amorphous InGaZnO<sub>4</sub> with a low mass density of 5.53 g cm⁻³, O atom (neighbours Ga at 1.84 Å (which has 4 O), Zn at 1.96 Å (4 O), In at 2.04 Å (4 O); 2.08 Å from the defect) at an O vacancy (charge +1; the missing O was bonded to 2 In and 1 Ga; nearest metals In at 2.0 Å, In at 2.2 Å, Ga at 2.8 Å, Zn at 3.8 Å and Zn at 4.0 Å) | HSE06 on r2SCAN geometries (remark: not checked against measurements; a learned potential made the glass; this form is never the stable one in HSE06) | isotropic ¹⁷O hyperfine coupling: -45.6 MHz | principal ¹⁷O hyperfine value (smallest in size): -36.8 MHz | principal ¹⁷O hyperfine value (middle in size): -37.0 MHz | principal ¹⁷O hyperfine value (largest in size): -63.1 MHz